1. HfTiNbN3 (space group P-3m1), P-3m1 site ordering, fraction of unlike pairs = 33%: WC (remark: doubtful: it includes the strain energy of another functional's geometry) formation energy -1.6 eV/atom
2. ordered W0.5Mo0.5Co3 (space group P-6m2), -1% biaxial strain parallel to (0001): PET-OMat-S (machine-learned potential) energy relative to the unstrained cell 3.813 meV/atom, mean in-plane stress, positive in tension -5.531 GPa
3. RuCuAl2 (space group P4/mmm), -2% biaxial strain parallel to (100): PBE lowest optical phonon at the zone centre (negative if imaginary) 140.6 cm⁻¹
4. LiBiI4 (space group Imma), -1% biaxial strain in the (001) plane: PBE volume 40 Å³/atom